Calculated properties

We ran PBEsol on cubic NbScCaRaO6 in F-43m (remark: without LO-TO splitting) and found that its highest Γ-point phonon frequency is 813 cm^-1.